Calculated properties

We ran LDA on wurtzite GaN with Ca on 4.17% of the cation sites and Ta on 2.08% of the cation sites (stress-free, one quasi-random Ga45Ca2TaN48 cell) (remark: the same calculation in r2SCAN+rVV10 missed its lab check) and found that its ion-clamped dielectric constant perpendicular to c is 5.82 and its out-of-plane optical dielectric constant (parallel to c) is 6.01.

When Ca-V co-doped wurtzite AlN with 33.3% Ca and 16.7% V on the cation sites (fully relaxed Al₂₄Ca₁₆V₈N₄₈ supercell, one special quasi-random structure) is calculated with LDA (remark: the same calculation in r2SCAN+rVV10 missed its lab check), the ion-clamped dielectric constant perpendicular to c is 6.54 and the out-of-plane optical dielectric constant (parallel to c) is 6.73.

We ran HSE06 on wurtzite AlN containing 33.3 at.% gadolinium relative to total cations (fully relaxed Al₃₂Gd₁₆N₄₈ supercell, one special quasi-random structure) (remark: the same calculation in r2SCAN+rVV10 missed its lab check) and found that its ion-clamped dielectric constant perpendicular to c is 5.14 and its out-of-plane optical dielectric constant (parallel to c) is 5.20.

When Ca-Ge co-doped wurtzite AlN with 16.7% Ca and 16.7% Ge on the cation sites (fully relaxed Al₃₂Ca₈Ge₈N₄₈ supercell, one special quasi-random structure) is calculated with HSE06 (remark: the same calculation in r2SCAN+rVV10 missed its lab check), the ion-clamped dielectric constant perpendicular to c is 4.51 and the out-of-plane optical dielectric constant (parallel to c) is 4.62.